Computed values

Zn4AuIr2 in No. 65, Zn-site Al (AlZn) (11-fold site), 1 in 16
functional: r2SCAN
density of states within about 0.4 eV of the Fermi level: 0.255 states/eV per atom

Ga4Al2P3As3 in Pm, neutral Ga-on-As antisite (site 2 of 3), 24-atom cell, from the pure elements
functional: LDA
remark: doubtful: it includes the strain energy of another functional's geometry
formation energy: 1.7 eV

WMnCu6Se8 in No. 115, neutral Se antisite on the Cu site (SeCu) (site 2 of 3), 32-atom cell, from the pure elements
functional: r2SCAN+rVV10
remark: doubtful: it includes the strain energy of another functional's geometry
formation energy: 1.6 eV

AlIn2N3 in No. 119, (100)-oriented surface, 6.7 Å film
functional: HSE06
mean distance to the nearest neighbour: 1.977 Å
distance between the film's outermost nuclei: 5.271 Å
shortest distance between two atoms: 1.837 Å